1. magnesium monoxide, hafnium replacing magnesium, charge +2, atom: O with 1 Hf at 2.08 Å and 5 Mg at 2.17 Å, 2.1 Å from the defect: r²SCAN ΔSCF (remark: such values missed their lab check) core-level O 1s binding-energy shift (relative to the perfect crystal) 1.54 eV, initial-state part of the O 1s shift (relative to the perfect crystal) 1.84 eV, final-state (screening) part of the O 1s shift (relative to the perfect crystal) -0.30 eV
2. clean Si(111)-2×2 with adatoms, reaction BCl3(g) → BCl2* + Cl* (dissociative adsorption; BCl2 goes to the Si rest atom and Cl to the Si adatom) at an adatom and the nearest rest atom (bare Si and bare Si), 1.54 nm² cell: r²SCAN+rVV10 (remark: not checked against measurements) adsorption energy before reaction (negative if bound) -1.39 eV, reaction energy (from the separated reactants to the product) -2.13 eV